Simulation summary

Q: What does r²SCAN+rVV10 give for pyrite-type PtAs₂ (110) grown on chalcopyrite CuInTe₂ (110), fit 2?
A: The work of separation per unit area is 1.19 J/m^2, the shortest film–substrate distance is 2.41 Å and the interface dipole potential step ΔV is 0.242 eV.

Task: estimate the r²SCAN+rVV10 result for NaCl-type ThGe (100) grown on cubic NbN (100).
Answer: work of separation per unit area 1.97 J/m^2, shortest film–substrate distance 2.43 Å and Φ(ThGe) − Φ(NbN) 0.732 eV

Task: estimate the r²SCAN+rVV10 result for Pm-3n Nb3Au(111) on Fm-3m Pt(111).
Answer: work of separation per unit area 5.26 J/m^2, shortest film–substrate distance 2.54 Å and Φ(Nb₃Au) − Φ(Pt) -1.86 eV

Task: estimate the HSE06 with r²SCAN's spin-orbit shift result for ZrNBr on In2Se3-oct.
Answer: calculated band gap Eg of In₂Se₃-oct 1.50 eV and calculated band gap Eg of ZrNBr 2.58 eV

Q: What does r²SCAN+rVV10 give for orthorhombic Ag₃Sn (100) grown on tetragonal Hf₂Ge (112)?
A: The work of separation per unit area is 2.68 J/m^2, the shortest film–substrate distance is 2.67 Å and the Φ(Ag₃Sn) − Φ(Hf₂Ge) is 1.25 eV.

Q: What does r²SCAN+rVV10 with HSE06 band edges give for the brownmillerite Ba₂In₂O₅ (100)/cubic BaSnO₃ (110) interface, fit 2?
A: The valence band discontinuity ΔEv (positive if higher in Ba₂In₂O₅) is 2.06 eV and the conduction band discontinuity ΔEc (positive if higher in Ba₂In₂O₅) is 1.66 eV.

Q: What does r2SCAN give for the (1 1 0) face of PaAu₃ in Fm3̄m, no. 225?
A: The surface energy is 1.07 J/m^2.

Task: estimate the r²SCAN+rVV10 result for I4/mmm In(001) on C2/m Pt3Si(110), fit 3.
Answer: work of separation per unit area 2.45 J/m^2, shortest film–substrate distance 2.61 Å and Φ(In) − Φ(Pt₃Si) -1.37 eV

Task: estimate the an optimally tuned hybrid (PBE-based) result for Dion–Jacobson RbLaNb₂O₇ in P4/mmm, no. 123.
Answer: tuned short-range exact-exchange mixing parameter 21.6 % and Wannier spread Ω of the orbital used for tuning 1.46 Å²

Q: What does r²SCAN+rVV10 with HSE06 band edges give for the trigonal Sm₂O₂S (0001)/cubic GaAs (111)A interface, fit 2 (remark: 4f levels left out)?
A: The valence band discontinuity ΔEv (positive if higher in Sm₂O₂S) is -2.33 eV and the conduction band discontinuity ΔEc (positive if higher in Sm₂O₂S) is 0.294 eV.

Task: estimate the r²SCAN+rVV10 result for Bi (0001) deposited on Sn-terminated Zr₂SnC (0001) (211 MAX type).
Answer: interface separation energy 0.750 J/m^2, work of adhesion Wad (at most 2γ_metal) 0.622 J/m^2, Young–Dupré contact angle 0 degrees and interfacial spacing d 2.80 Å

Q: What does r²SCAN, without spin-orbit coupling, over all directions give for Ruddlesden-Popper barium orthostannate in I4/mmm, no. 139?
A: The conduction-band effective mass is 0.41 mₑ.

Q: What does r²SCAN+rVV10 give for fcc Au (100) grown on stannite Ag₂ZnSnS₄ (001) (remark: this method failed a lab check: work of separation)?
A: The work of separation per unit area is 1.07 J/m^2.

Task: estimate the r²SCAN+rVV10 result for Pm-3n Nb3Pt(100) on Cmc21 K2S3(010).
Answer: shortest film–substrate distance 2.44 Å and interface dipole potential step ΔV 0.372 eV

Q: What does r²SCAN+rVV10 give for hexagonal NbSe₂ (0001) grown on cubic BeSe (100), fit 3?
A: The shortest film–substrate distance is 2.26 Å and the interface dipole potential step ΔV is -0.0529 eV.

Task: estimate the r²SCAN+rVV10 result for hexagonal BeO (112̄0) grown on TiO₂ (100) (P4₂/mnm).
Answer: work of separation per unit area 0.908 J/m^2, shortest film–substrate distance 1.56 Å and interface dipole potential step ΔV -0.330 eV

Task: estimate the r²SCAN+rVV10 with HSE06 band edges result for tetragonal CdZnTe₂ (100) [zincblende (110)] with a tetragonal CuAl₂ (211) overlayer (remark: this method failed a lab check: a barrier's change between two metals on one substrate).
Answer: electron Schottky barrier 0.720 eV and hole Schottky barrier 0.809 eV

Q: What does r²SCAN+rVV10 with HSE06 band edges give for the rhombohedral Sb₂Te₂Se (0001)/orthorhombic Ba₂ZnSb₂ (010) interface?
A: The valence band discontinuity ΔEv (positive if higher in Sb₂Te₂Se) is -0.618 eV and the conduction band discontinuity ΔEc (positive if higher in Sb₂Te₂Se) is -1.03 eV.

Task: estimate the r²SCAN+rVV10 with HSE06 band edges result for the cubic AlSb (110)/tetragonal PbTiO₃ (210) interface.
Answer: valence band discontinuity ΔEv (positive if higher in AlSb) 2.26 eV and conduction band discontinuity ΔEc (positive if higher in AlSb) 0.953 eV

Q: What does r²SCAN+rVV10 give for Pt₃Sn (111) deposited on SnO₂ (110) (rutile type) (remark: this method failed a lab check: a work of adhesion's change between two substrates)?
A: The interface separation energy is 1.39 J/m^2, the work of adhesion Wad (at most 2γ_metal) is 1.39 J/m^2 and the Young–Dupré contact angle is 101 degrees.

Task: estimate the r²SCAN+rVV10 result for tetragonal Si₃Ge (112) [diamond structure (110)] grown on cubic KHgF₃ (110).
Answer: work of separation per unit area 2.69 J/m^2, shortest film–substrate distance 1.64 Å and interface dipole potential step ΔV 0.323 eV

Q: What does r²SCAN+rVV10 with HSE06 band edges give for the PtTe₂ monolayer/Nb₂CS₂ interface (remark: this method failed a lab check: a barrier's change between two contacts, against spectra)?
A: The electron Schottky barrier is 1.01 eV and the hole Schottky barrier is -0.360 eV.

Q: What does r²SCAN with HSE06 band edges give for ZrO₂ with a CaV overlayer (remark: a learned potential made the glass; doubtful)?
A: The hole Schottky barrier is 4.38 eV.

Task: estimate the r²SCAN+rVV10 result for cubic ScB₁₂ (100) grown on NaTl-type LiGa (111).
Answer: work of separation per unit area 1.99 J/m^2, shortest film–substrate distance 2.00 Å and Φ(ScB₁₂) − Φ(LiGa) 1.90 eV

Q: What does HSE06+SOC give for the InP/Hg₀.₅Zn₀.₁₈₇₅Mg₀.₃₁₂₅S₀.₁₈₇₅Se₀.₈₁₂₅ interface, pseudomorphic on InP(110) (remark: this method failed a lab check: barrier for electrons)?
A: The conduction band discontinuity ΔEc (positive if higher in Hg₀.₅Zn₀.₁₈₇₅Mg₀.₃₁₂₅S₀.₁₈₇₅Se₀.₈₁₂₅) is -0.489 eV.

Task: estimate the r²SCAN+rVV10 result for hexagonal YGa₂ (112̄0) grown on hexagonal Yb₃Si₅ (101̄0).
Answer: work of separation per unit area 2.83 J/m^2 and shortest film–substrate distance 2.35 Å

Q: What does r²SCAN+rVV10 give for cubic CsAu (100) grown on cubic Si (100)?
A: The shortest film–substrate distance is 2.39 Å and the interface dipole potential step ΔV is -0.851 eV.

Task: estimate the r²SCAN+rVV10 with HSE06 band edges result for the cubic Xe (111)/rhombohedral RbLaSe₂ (0001) interface.
Answer: valence band discontinuity ΔEv (positive if higher in Xe) -5.26 eV and conduction band discontinuity ΔEc (positive if higher in Xe) -1.16 eV

Task: estimate the r²SCAN+rVV10 with HSE06 band edges result for WSSe on SnS2 (remark: this method failed a lab check: barrier for holes).
Answer: valence band discontinuity ΔEv (positive if higher in SnS₂) -2.11 eV

Q: What does r²SCAN+rVV10 give for tetragonal HgCdTe₂ (001) [zincblende (100)] grown on tetragonal MgF₂ (100)?
A: The work of separation per unit area is 0.313 J/m^2, the shortest film–substrate distance is 3.00 Å and the interface dipole potential step ΔV is -0.473 eV.

Q: What does r²SCAN+rVV10 with HSE06 band edges give for Fm-3m Cu(100) on Fd-3m ZnAl2O4(100) (remark: this method failed a lab check: a barrier's change between two metals on one substrate)?
A: The electron Schottky barrier is 2.51 eV and the hole Schottky barrier is 3.52 eV.

Q: What does r²SCAN+rVV10 with HSE06 band edges give for cubic CdTe (110) with a hexagonal Zn (0001) overlayer (remark: this method failed a lab check: a barrier's change between two metals on one substrate)?
A: The electron Schottky barrier is 0.343 eV and the hole Schottky barrier is 0.948 eV.